r²SCAN+SOC predicts that Ge substituting for Al (5-fold site) in BaZnAl3 (I4mm) (1 in 15) has a N(E) within ~0.4 eV of EF of 0.307 states/eV per atom.
HSE06 predicts that a (110) film of ordered Cd0.5Zn0.5S (~10 Å thick ({21-30} of the parent hexagonal lattice), outermost S replaced by Te) has a conduction band minimum below the vacuum level of 3.75 eV.
r2SCAN gives a neutral As vacancy (next to 2 Al and 2 In) in Al2In3P2As3 (Imm2, no. 44) (30 atoms per supercell) an average outward breathing displacement of the defect's nearest neighbours of -0.171 Å and a largest displacement magnitude among host-lattice atoms of 0.954 Å.
r2SCAN gives ordered TaTe2.5Se1.5 (Pm, no. 6) a N(E) within ~0.4 eV of EF of 0.297 states/eV per atom and an energy relative to the composition-weighted average of TaTe4 and TaSe4 in their P4/mcc forms of -3.014 meV/atom.
HISS predicts that In2Cu3Pd3 (Pmmm, no. 47) has a N(E) within ~0.4 eV of EF of 0.248 states/eV per atom.
LDA predicts that AgAu3Sn (C2/c) has a theoretical band gap of 0.00 eV.
r²SCAN+rVV10 gives a Bi atom occupying a Sn lattice site (4-fold site) in Sn2GeSi3N8 (R3m, no. 160) (1-in-4 replacement) (remark: doubtful: it includes the strain energy of another functional's geometry) a substitution energy of 3.29 eV.
HISS gives a CdMgSSe(010) slab (Cm, no. 8) (film thickness 8.3 Å) a conduction band minimum below the vacuum level of 3.45 eV.
rVV10 gives Sn4Cu3PdSr2 (P-4m2, no. 115) a N(E) within ~0.4 eV of EF of 0.446 states/eV per atom.
HSE12s gives an ordered Mg1.5Zn4.5Al(010) slab (Immm, no. 71) (film thickness 9.5 Å) a theoretical band gap of 0.00 eV.
HSE06 gives a Pd atom occupying a Cu lattice site in Cu2B2S3Se (C2, no. 5) (1-in-8 replacement) (remark: doubtful: a hybrid seldom loses a moment, so this one has probably kept a false state from its start) a theoretical largest gap near EF of 1.700 eV, a theoretical E_LUMO − E_HOMO of 0.000 eV, a net spin magnetic moment per cell of 0.000 μ_B and a largest on-site spin moment of 0.000 μ_B.
SG4 predicts that Re substituting for Si in Co2HfSi2 (I4/mmm) (1 in 10) has a N(E) within ~0.4 eV of EF of 0.635 states/eV per atom.
HSE06 gives a Cu2GeSeTe2(100) slab (Imm2, no. 44) (film thickness 8.5 Å) a workfunction of 5.25 eV.
PET-OMat-S (machine-learned potential) gives a neutral Cs vacancy (8-fold site) in CdCs3Cl5 (I4/mcm, no. 140) (relative to the pure elements, supercell of 36 atoms) a formation enthalpy of 4.01 eV.
HISS gives a L21 SnPd2Hf(110) slab (film thickness 9.2 Å) a theoretical band gap of 0.00 eV.
r2SCAN gives the (100) surface of Pt5Au4 (I4/mmm) (8.5 Å film) a mean distance to the closest neighbouring atom of 2.730 Å, a z_max − z_min of the slab's atomic positions of 7.291 Å and a minimum distance between any two atoms of 2.650 Å.
PBEsol+DMFT predicts that a NiNdSb2(100) slab (P4/nmm, no. 129) (film thickness 4.3 Å) has a largest long-lived d-shell local moment in the paramagnetic state of 0.078 μ_B, a largest instantaneous d-shell moment m_inst of 0.981 μ_B and a ratio of the quasiparticle effective mass to the band mass of 1.135.
r²SCAN+SOC gives Zr substituting for Hf (site 1 of 2) in Hf2TiN3 (P21/m) (25% Zr) a N(E) within ~0.4 eV of EF of 0.354 states/eV per atom.
r2SCAN gives a F atom occupying an O lattice site in FeRuBa2O6 (Fm-3m, no. 225) (1-in-24 replacement) (remark: not the ground state; doubtful) a substitution energy of -2.03 eV.
SOGGA11 predicts that Ge6Si5C3 (Cm, no. 8) has a N(E) within ~0.4 eV of EF of 0.109 states/eV per atom.
PBEsol gives a MnScGe(001) slab (P4/nmm, no. 129) (film thickness 13.4 Å) a magnetization M of 0.70 μB/atom.
HSE06 predicts that a neutral Mo-on-W antisite (site 2 of 2) in TiW2MoAl12 (Pmm2) (32-atom cell, from the pure elements) (remark: doubtful: it includes the strain energy of another functional's geometry) has a formation enthalpy of -0.80 eV.
PBEsol gives Ta3S4 (P6_3/m, no. 176) a mean atomic volume of 18.6 Å³/atom.
LDA gives GaRh2Mn (Fm-3m, no. 225) a magnetization M of 1.02 μB/atom.